DFT results

When the ligand transfer F* + Si(CH3)4 → CH3* + SiF(CH3)3, which hands CH3 to a top Pb atom (originally bonded to 7 F) on β-PbF₂(111) surface (simulation cell with a 1.35 nm² cross-section parallel to the surface) is calculated with transition-state theory on HSE06-D3(BJ)//r2SCAN+rVV10 (remark: r2SCAN+rVV10 missed its lab check on barriers; a lower path may exist; a surface atom is also pulled from its site), the log10 of the rate constant of crossing the barrier in s⁻¹ (from the adsorbed state, 150 °C) is -9.3, the log10 of the rate constant of crossing the barrier in s⁻¹ (from the adsorbed state, 250 °C) is -5.2 and the log10 of the rate constant of crossing the barrier in s⁻¹ (from the adsorbed state, 350 °C) is -2.4.